Simulation summary

Compound  Space group  System  Theory  Remark  Result
strontium telluride (SrTe3)  P-421m, No. 113  (100) facet, film 7.8 angstroms in thickness  HISS  -  conduction band minimum below the vacuum level 3.92 eV
TeSe2  R-3m, No. 166  -  HSE06+D3  -  calculated energy band gap 0.51 eV
Ti5Rh3 intermetallic  Im-3m, No. 229  neutral Rh vacancy (VRh), Rh-rich limit, 32-atom supercell  OFR2  doubtful: it includes the strain energy of another functional's geometry  energy of formation 2.80 eV
cadmium indium aluminum antimonide (CdIn5Al2Sb8)  P-4, No. 81  middle dopant pair  HSE06 hybrid DFT  doubtful: it includes the strain energy of another functional's geometry  E(pair) − E(isolated defects) 0.070 eV